DFT results

Co2PtSn in I-4m2
functional: r2SCAN meta-GGA
modulus of rigidity: 56 GPa
modulus of elasticity: 150 GPa

U3N5 in C2/c
functional: r2SCAN meta-GGA
ρ_calc: 11.41 g/cm³
E_compound − E_competing phases: 14 meV per atom
cohesive energy: 6.69 eV atom⁻¹

titanium osmium oxide Ti2OsO6 in Pmn2_1
functional: r2SCAN+U
calculated direct gap Eg^dir: 0.17 eV

VTaSbTe6 in P1
functional: r2SCAN+rVV10
remark: the magnetic order is undecided
maximum atomic magnetic moment μ_max: 1.86 μB
volume magnetization μ0M: 0.04 T
abs((N_↑ − N_↓)/(N_↑ + N_↓)) at EF: 3 %
FM stabilisation energy against the most favourable competing order: -1 meV per magnetic atom

Pd3As2S6 in R3
functional: HSE06 hybrid DFT
calculated energy band gap: 1.83 eV

NiNa2SiO4 in P2/m, (1 1 1) slab
functional: r2SCAN meta-GGA
surface energy σ: 0.34 J m⁻²

Pt2Al3Si in Pn-3m, (221) surface
functional: DFT (PBEsol)
surface energy σ: 1.50 J m⁻²

zinc-blende BeO
functional: DD-r2SCANH
calculated energy band gap: 10.81 eV
measured: BeO (P63mc): band gap = 10.59 eV (ground-state structure, not zinc-blende)

titanium tin oxide TiSn3O5 in P-1
functional: r2SCAN+rVV10
ρ_calc: 5.43 g/cm³
cohesive energy: 5.34 eV atom⁻¹

Al2Mo4O9 in P-3c1
functional: r2SCAN+U
modulus of rigidity: 91 GPa
modulus of elasticity: 239 GPa

cesium silver fluoride CsAgF3 in I4/mcm
functional: r2SCAN meta-GGA
net magnetization: 0.00 Bohr magnetons per atom

lanthanum nickel oxide La2NiO5 in P2_1/m
functional: r2SCAN+U
net magnetization: 0.00 Bohr magnetons per atom